When interstitial In in Pd2Si [P-62m] is calculated with r²SCAN, the In Bader charge is 0.68 e, the In magnetic moment is 0 μ_B, the V_rel is 23.8 Å3, the nearest In–Pd separation is 2.56 Å and the nearest In–Si separation is 2.86 Å. When pyridine adsorbed on Ge(110), with one H on each top Ge atom (0.74 intact molecules per nm²) is calculated with r2SCAN+rVV10, the E_def,surf is 0.01 eV, the adsorbate distortion energy is 0.00 eV, the adsorbate-surface interaction energy relative to the deformed fragments is -0.37 eV and the non-local dispersion part of the adsorption energy is -0.24 eV.